Calculated properties

| formula | space group | system | functional | remark | isotropic ¹⁷⁷Hf hyperfine coupling a [MHz] | axial ¹⁷⁷Hf hyperfine coupling b (A∥ = a + 2b) [MHz] |
|---|---|---|---|---|---|---|
| monoclinic hafnium(IV) oxide | P21/c, No. 14 | vacancy–F complex (v_O–F_O), charge -2, spin 1/2, on the O site with 4 Hf at a mean 2.20 Å and the O site with 3 Hf at a mean 2.08 Å, about C1 symmetry, nucleus: Hf with 7 O at 2.06 to 2.23 Å, 3.95 Å from the atom with the most spin | PBEsol on HSE06 geometries | hardly checked against measurements for such a metal; the orbital term is left out, and may be large; the isotropic part lacks core polarization | 21.3 | -0.90 |